DFT results

When InSn2Bi (P4/mmm) is calculated with r2SCAN+rVV10, the mean Bader basin volume (In) is 25.3 Å³, the mean Bader basin volume (Sn) is 27.8 Å³ and the mean Bader basin volume (Bi) is 30.8 Å³. We ran r2SCAN on Sc2NiPt (P4/mmm) and found that its mean Bader basin volume (Sc) is 10.5 Å³, its mean Bader basin volume (Ni) is 20.6 Å³ and its mean Bader basin volume (Pt) is 25.2 Å³. When Y₂Al (I4/mmm, no. 139) is calculated with r2SCAN, the mean Bader basin volume (Y) is 23.0 Å³ and the mean Bader basin volume (Al) is 32.9 Å³. We ran r2SCAN on BaNi9P5 (P63/mmc) and found that its mean Bader basin volume (Ba) is 23.3 Å³, its mean Bader basin volume (Ni) is 11.0 Å³ and its mean Bader basin volume (P) is 14.8 Å³. We ran r2SCAN on YNi4In8 (I4/mmm) and found that its mean Bader basin volume (Y) is 17.0 Å³, its mean Bader basin volume (Ni) is 15.0 Å³ and its mean Bader basin volume (In) is 20.4 Å³. When C₄H₆O₂N₂ (P2₁/c, no. 14) is calculated with r2SCAN+rVV10, the mean Bader basin volume (C) is 6.3 Å³, the mean Bader basin volume (H) is 4.3 Å³, the mean Bader basin volume (O) is 16.6 Å³ and the mean Bader basin volume (N) is 12.9 Å³. When Y₃Pd₂₀Ge₆ (Fm-3m, no. 225) is calculated with r2SCAN, the mean Bader basin volume (Y) is 14.7 Å³, the mean Bader basin volume (Pd) is 18.0 Å³ and the mean Bader basin volume (Ge) is 12.2 Å³. We ran r2SCAN on Ti2ZnO (Cmcm) and found that its mean Bader basin volume (Ti) is 11.3 Å³, its mean Bader basin volume (Zn) is 17.4 Å³ and its mean Bader basin volume (O) is 10.1 Å³. When Sn(NH₃)₂F₄ (P2₁/c, no. 14) is calculated with r2SCAN+rVV10, the mean Bader basin volume (Sn) is 9.9 Å³, the mean Bader basin volume (N) is 14.2 Å³, the mean Bader basin volume (H) is 2.8 Å³ and the mean Bader basin volume (F) is 15.6 Å³. We ran r2SCAN on Sc₂CuIn (P4/mmm, no. 123) and found that its mean Bader basin volume (Sc) is 12.4 Å³, its mean Bader basin volume (Cu) is 23.4 Å³ and its mean Bader basin volume (In) is 30.4 Å³. We ran r2SCAN+rVV10 on BaAu₂Bi₂ (I4/mmm, no. 139) and found that its mean Bader basin volume (Ba) is 27.9 Å³, its mean Bader basin volume (Au) is 27.9 Å³ and its mean Bader basin volume (Bi) is 29.4 Å³. We ran r2SCAN+rVV10 on As₂SO₆ (P2₁2₁2, no. 18) and found that its mean Bader basin volume (As) is 16.0 Å³, its mean Bader basin volume (S) is 3.6 Å³ and its mean Bader basin volume (O) is 14.9 Å³. We ran r2SCAN on Mn₆ZnGe₆ (P6/mmm, no. 191) and found that its mean Bader basin volume (Mn) is 11.4 Å³, its mean Bader basin volume (Zn) is 13.9 Å³ and its mean Bader basin volume (Ge) is 17.6 Å³. We ran r2SCAN+U+rVV10 on Ni(CH₃O₂N₂)₂·2H₂O (C2/c, no. 15) and found that its mean Bader basin volume (Ni) is 9.2 Å³, its mean Bader basin volume (C) is 3.5 Å³, its mean Bader basin volume (O) is 15.8 Å³, its mean Bader basin volume (N) is 12.5 Å³ and its mean Bader basin volume (H) is 2.5 Å³. When Y₃Pd₂Au (Cmmm, no. 65) is calculated with r2SCAN, the mean Bader basin volume (Y) is 15.6 Å³, the mean Bader basin volume (Pd) is 27.7 Å³ and the mean Bader basin volume (Au) is 29.8 Å³. When CsLaTeCl₂ (Cmcm, no. 63) is calculated with r2SCAN+rVV10, the mean Bader basin volume (Cs) is 37.6 Å³, the mean Bader basin volume (La) is 22.9 Å³, the mean Bader basin volume (Te) is 52.7 Å³ and the mean Bader basin volume (Cl) is 36.6 Å³. When ZrNiPdAl (P6₃mc, no. 186) is calculated with r2SCAN, the mean Bader basin volume (Zr) is 13.8 Å³, the mean Bader basin volume (Ni) is 18.1 Å³, the mean Bader basin volume (Pd) is 22.8 Å³ and the mean Bader basin volume (Al) is 8.5 Å³. We ran r2SCAN+rVV10 on IrTe₇Cl₇ (P-1, no. 2) and found that its mean Bader basin volume (Ir) is 19.9 Å³, its mean Bader basin volume (Te) is 27.8 Å³ and its mean Bader basin volume (Cl) is 29.5 Å³. We ran r2SCAN on Nb₂Ru₅GaB₂ (P4/mbm, no. 127) and found that its mean Bader basin volume (Nb) is 12.7 Å³, its mean Bader basin volume (Ru) is 15.4 Å³, its mean Bader basin volume (Ga) is 11.3 Å³ and its mean Bader basin volume (B) is 7.1 Å³. We ran r2SCAN+rVV10 on Bi₃MnSe₆ (R3, no. 146) and found that its mean Bader basin volume (Bi) is 24.6 Å³, its mean Bader basin volume (Mn) is 11.6 Å³ and its mean Bader basin volume (Se) is 32.3 Å³. When Y₂Ag₃ScTe₆ (C2/m, no. 12) is calculated with r2SCAN+rVV10, the mean Bader basin volume (Ag) is 21.0 Å³, the mean Bader basin volume (Y) is 16.3 Å³, the mean Bader basin volume (Sc) is 12.2 Å³ and the mean Bader basin volume (Te) is 37.8 Å³. When Ba2CoTeO6 (C2/m) is calculated with r2SCAN+U, the mean Bader basin volume (Ba) is 22.1 Å³, the mean Bader basin volume (Co) is 9.1 Å³, the mean Bader basin volume (Te) is 8.3 Å³ and the mean Bader basin volume (O) is 13.0 Å³. When K2U2ZrS6 (C2/m) is calculated with r2SCAN+rVV10, the mean Bader basin volume (K) is 21.6 Å³, the mean Bader basin volume (U) is 20.7 Å³, the mean Bader basin volume (Zr) is 13.3 Å³ and the mean Bader basin volume (S) is 32.5 Å³. When BaLaPdSe₃ (Cmcm, no. 63) is calculated with r2SCAN+rVV10, the mean Bader basin volume (Ba) is 26.9 Å³, the mean Bader basin volume (La) is 21.2 Å³, the mean Bader basin volume (Pd) is 21.2 Å³ and the mean Bader basin volume (Se) is 32.1 Å³.